First-principles data

| compound | space group | case | functional | volume [Å³ per atom] |
|---|---|---|---|---|
| monoclinic FeCaOTe | P21/m | +1% (001) biaxial strain | GGA-PBEsol | 20 |
| tetragonal InPt2Y2 | P4/mbm | +3% (001) biaxial strain | r²SCAN+SOC | 23 |
| tetragonal PtFeTi2 | P4/mmm | - | mBEEF | 14 |
| TaTiAlMo5 | I4mm | - | HSE06 hybrid DFT | 16 |